Simulation summary

## bare SnO2 rutile (110), etch step NF3(g) → 2 F (each on 1 Sn) + NF (on 1 O) (NF3 breaking its N-F bond), cell area 1.29 nm²
r²SCAN+rVV10 results
remark: sensitive to the slab's thickness
fluorine–nitrogen separation in the transition state for the bond that breaks: 1.69 Å

## O-site C with added H close to the a-Al2O3/a-In3GaZn2O8 interface, at a depth of 2.3 Å in amorphous In3GaZn2O8 from interface 1
HSE06 results
remark: one site in one model; this method missed its lab check
C-13 Fermi-contact coupling constant of the atom with the highest spin density, charge state 0: 61.4 MHz

## the aqueous cleavage of the Si-N bond of Si(OH)3-NHSi(OH)3 (a cluster model of silicon nitride) by H3PO4 with H3O⁺, 3 further explicit waters, etchant at 1 mol/L, its parts already together, associative path
LC-ωPBE-D3(BJ)/SMD//B3LYP-D4 results
remark: this method missed its lab check; the change with temperature is unreliable; ωB97M-V's Si-N barriers are far below those from measured etch rates
log10 of the per-bond transition state theory rate in s⁻¹ at 80 °C with 1 M preformed etchant complex: 3.3
log10 of the per-bond transition state theory rate in s⁻¹ at 160 °C with 1 M preformed etchant complex: 2.8

## F-terminated Si(100)-(2×1) (one F per dimer atom), N atom (in C2H6N; bonded to 2 C, and to Si of the surface) of reacted Ta(NMe2)5 (split into C8H24FN4Ta (with F from the slab, with no bond to the surface) and C2H6N (on Si)), adsorption density 0.85 nm⁻²
PBEsol ΔSCF on r²SCAN+rVV10 geometries results
remark: its lab check passed, but had no case like this; other products may be lower
N 1s BE (vs. E_vac of the adsorbate-free surface, one-point calibration to experiment): 404.13 eV